Simulation summary

We ran DFT (r2SCAN) on H at an interstitial site in amorphous Al-Sn-Zn oxide (Al:Sn:Zn = 1:2:4 at. ratio) (site mean) (remark: a learned potential made the glass; not checked against measurements; leaves out levels buried in the valence band, so may be too shallow; some of its traps are shallow in r2SCAN, and may ionise in a larger cell) and found that its occupied Kohn–Sham defect level relative to the CBM, q = -1, hydroxyl beside two trapped electrons is -0.65 eV.